{"compound": "bixbyite In2O3", "space_group": "Ia-3", "system": "Mg on In's site, charge -1, on the In site with 6 O at 2.18 Å", "method": "DFT (r2SCAN)", "remark": "such values missed their lab check, which had only other elements", "ΔEB(In 3d) relative to the perfect crystal (initial state, mean of 6 atoms 3.3 Å from the defect centre) [eV]": -0.42, "ΔEB(In 3d) relative to the perfect crystal (initial state, mean of 3 atoms 3.8 Å from the defect centre) [eV]": -0.34}